According to r²SCAN, Sr2CaMgCl8 (Cmmm) (-1% biaxial strain in the (100) plane) has a ΔE vs. the undeformed cell of 1.720 meV atom⁻¹ and a direction-averaged in-plane stress σip (positive for tension) of -0.788 GPa.